First-principles data

| Crystal | Space group | Case | measured | Method | Remark | Result |
|---|---|---|---|---|---|---|
| Nb2CoAl | F-43m | - | - | PBE | - | density of states within about 0.2 eV of the Fermi level 1.188 states/eV per atom; mean Fermi velocity 2.085 10⁵ m/s; spin polarisation near the Fermi level -41.37 %; largest spin moment on one atom 0.894 μB |
| HfNbTi2Si4 | Pmmm | - | - | PBEsol | - | density of states within about 0.2 eV of the Fermi level 0.571 states/eV per atom |
| CNNb2 | P4/nmm | - | - | AM05 | - | density of states within about 0.2 eV of the Fermi level 0.427 states/eV per atom |
| BCCuNi | Amm2 | - | - | LDA | - | density of states within about 0.2 eV of the Fermi level 0.344 states/eV per atom; mean Fermi velocity 3.454 10⁵ m/s |
| GeNi2Si | P21 | (001) plane strained biaxially by +1%, remaining dimensions unchanged | - | PBEsol | - | density of states within about 0.2 eV of the Fermi level 0.368 states/eV per atom; energy relative to the unstrained cell 2.628 meV/atom; mean in-plane stress, positive in tension 3.523 GPa |
| NbRu | P63/mmc | - | - | LDA | - | density of states within about 0.2 eV of the Fermi level 0.756 states/eV per atom; mean Fermi velocity 5.070 10⁵ m/s |
| Nb3P4Ta | Imm2 | - | - | r2SCAN | - | density of states within about 0.2 eV of the Fermi level 0.185 states/eV per atom |
| S6Sn2W | P-3m1 | - | - | LDA | - | density of states within about 0.2 eV of the Fermi level 0.170 states/eV per atom |
| S4TaZr | P2/m | same cell size and shape as TaPtS4 | - | PBE+D3(BJ) | - | density of states within about 0.2 eV of the Fermi level 0.373 states/eV per atom |
| GaAl2 | P-3m1 | -1.2% biaxial strain in the (0001) plane | - | BLYP | - | density of states within about 0.2 eV of the Fermi level 0.406 states/eV per atom; mean Fermi velocity 13.13 10⁵ m/s; energy relative to the unstrained cell 2.269 meV/atom |
| ZrTa4C5 | C2/m | +2.4% biaxial strain in the (001) plane, other dimensions held | - | PBE | - | density of states within about 0.2 eV of the Fermi level 0.307 states/eV per atom; energy relative to the unstrained cell 29.20 meV/atom; mean in-plane stress, positive in tension 15.99 GPa |
| fcc molybdenum | - | - | - | rev-vdW-DF2 | - | density of states within about 0.2 eV of the Fermi level 1.285 states/eV per atom; mean Fermi velocity 5.411 10⁵ m/s |
| rock-salt NbC | Fm-3m | - | shear modulus 182 GPa, Young's modulus 580 GPa, C11 620 GPa (rock salt, single crystal), C12 200 GPa (rock salt, single crystal) | PBEsol | - | density of states within about 0.2 eV of the Fermi level 0.360 states/eV per atom; mean Fermi velocity 8.205 10⁵ m/s; shear modulus (Hill average) 222.4 GPa; Young's modulus (Hill average) 542.4 GPa; elastic constant C11 721.7 GPa; elastic constant C12 121.9 GPa |
| CoCuZr2 | Pm | uniaxial [001] strain of +1.5% | - | r2SCAN | - | density of states within about 0.2 eV of the Fermi level 0.772 states/eV per atom; mean Fermi velocity 2.470 10⁵ m/s |
| AsFIr | P3m1 | pressure: 2 GPa | - | r²SCAN+rVV10 | - | density of states within about 0.2 eV of the Fermi level 0.953 states/eV per atom; mean Fermi velocity 2.236 10⁵ m/s |
| BaNbPt4 | F-43m | same cell size and shape as BaZrPt4 | - | PBE | - | density of states within about 0.2 eV of the Fermi level 1.213 states/eV per atom |
| Ba2Sb | I4/mmm | - | - | PBE | - | density of states within about 0.2 eV of the Fermi level 0.607 states/eV per atom |
| epsilon-titanium dihydride | - | (001) biaxial strain, ε = -1.6% | - | LDA | - | density of states within about 0.2 eV of the Fermi level 0.523 states/eV per atom; mean Fermi velocity 1.994 10⁵ m/s |
| rock-salt hafnium mononitride | Fm-3m | - | - | RPBE | - | density of states within about 0.2 eV of the Fermi level 0.316 states/eV per atom; mean Fermi velocity 10.63 10⁵ m/s |
| KLaO6Ru2 | P4/mmm | (100) biaxial strain, ε = -1% | - | PBEsol | - | density of states within about 0.2 eV of the Fermi level 0.628 states/eV per atom; energy relative to the unstrained cell 2.961 meV/atom; mean in-plane stress, positive in tension -3.880 GPa |
| C4Si3Ta | P3m1 | - | - | PBEsol | - | density of states within about 0.2 eV of the Fermi level 0.311 states/eV per atom |
| CoNi3Ge4 | Pm | -2% uniaxial strain along [001] | - | PBE | - | density of states within about 0.2 eV of the Fermi level 0.342 states/eV per atom |
| CoIr2NiSi4 | Pm | [001], [010] shear strain component = +3.6% | - | PBE | doubtful | density of states within about 0.2 eV of the Fermi level 0.251 states/eV per atom |
| N5Ti3Zr2 | I4/mmm | (001) biaxial strain, ε = -0.75% | - | PBE | - | density of states within about 0.2 eV of the Fermi level 0.420 states/eV per atom; energy relative to the unstrained cell 2.187 meV/atom; mean in-plane stress, positive in tension -4.657 GPa |